Calculated properties

At the DFT-PBEsol level, the (001) facet of IrCo [No. 12] (4.3 Å thick film) shows a surface energy σ of 3.28 J/m^2.
At the DFT-r2SCAN level, phosphorus substituting for selenium in ordered InTe0.25Se0.25S0.5 [No. 156] (-1.5% biaxial strain in the (0001) plane (indexed on the ordered cell), 1 in 4) (remark: doubtful: the moment doesn't fit the electron count, so bands are partly filled on this k-mesh) shows a calculated maximum bandgap in the neighbourhood of the Fermi energy of 0.666 eV and a calculated electronic gap between occupied and empty levels of 0.000 eV.
At the DFT-PBEsol level, elemental sulfur [No. 152] shows a lattice constant a of 4.394 Å and a unit cell dimension c of 4.405 Å.
According to DFT-r2SCAN, neutral hydrogen in an interstitial position in ordered In2Te2.5S0.5 [No. 8] (30 atoms per supercell) has a calculated maximum bandgap in the neighbourhood of the Fermi energy of 0.846 eV and a calculated electronic gap between occupied and empty levels of 0.000 eV.
According to DFT-PBEsol, the (010) facet of CoNiCu [No. 44] (5.4 Å thick film) has a vacuum work function of 4.55 eV.
According to PW91, the (11-20) facet of scandium(III) oxide [No. 160] (6.8 Å thick film) has a calculated Eg^dir of 3.223 eV. As measured, bulk Sc2O3 (cubic, Ia-3) has a band gap of 6.0 eV.
At the DFT-PBE level, the (010) facet of TaIrSi [No. 62] (3.8 Å thick film) shows an average nearest-neighbour interatomic distance of 2.528 Å, a film thickness (nucleus to nucleus) of 2.696 Å and a minimum interatomic distance of 2.520 Å.
According to PET-OMat-S (machine-learned potential), CoNiGeSi [No. 25] (remark: doubtful: it relaxed to a cell whose proportions differ from the given one's by over 8%) has a V/N of 12.3 Å3/atom.
At the DFT-r2SCAN level, Al substituting for Si (site 1 of 2) in 4H-SiC [P63mc] (1 in 16) shows a substitution energy of 1.69 eV.
According to PBEsol+D3(BJ), a neutral tellurium interstitial in tellurantimony (antimony tritelluride) (35-atom supercell at +3% equibiaxial strain parallel to (0001), Te-rich growth conditions) (remark: doubtful: it includes the strain energy of another functional's geometry) has a defect formation energy of 1.90 eV.
According to DFT-PBE, FeCoP [No. 62] has a density of electronic states g(E) within roughly 0.4 eV on either side of the Fermi level of 0.622 states/eV per atom, a spin polarization near the Fermi level of -44.70 % and a maximum local spin moment of 1.675 μB.
According to AM05, the (111) facet of bcc elemental iron (4.0 Å thick film) has a vacuum work function of 3.54 eV. When it is measured, the work function is 4.3 eV (single crystal, (111) face).
At the PET-OMat-S (machine-learned potential) level, the (110) facet of Li3Ag [No. 225] (9.1 Å thick film) shows a surface energy σ of 0.53 J/m^2.
At the revPBE+D3(BJ) level, a sheet of AuBiAsBr [R3m] (1 layer) (remark: doubtful) shows a vacuum work function of 5.05 eV.
According to DFT-PBEsol, RuCuAl2 [P4/mmm] has a DOS(EF) of 0.308 states/eV per atom and a mean carrier speed at the Fermi energy of 6.474 10⁵ m/s.
At the RPBE+D3 level, the (100) surface of Li3PSe4 [I-42m] (6.0 Å film) shows an electron affinity χ of 3.18 eV.